Simulation summary

* substitutional Si on the Hf site near the interface of orthorhombic Hf0.5Zr0.5O2(100) on amorphous SiO2, interface 1, 6.3 Å deep in orthorhombic Hf0.5Zr0.5O2, O coordination 7: r2SCAN (remark: one site in one model; the same calculation in HSE06 missed its lab check) Et − EV (0/-2, o-Hf0.5Zr0.5O2) 4.25 eV
* missing oxygen atom near the interface of o-Hf0.5Zr0.5O2(100) on a-Al2O3, d = 0.7 Å from interface 1 into a-Al2O3, first shell 2 Al / 1 Hf: TASK (remark: one site in one model; a lower structure may be missing; the same calculation in HSE06 missed its lab check) Et − EV (+2/+1, o-Hf0.5Zr0.5O2) 3.94 eV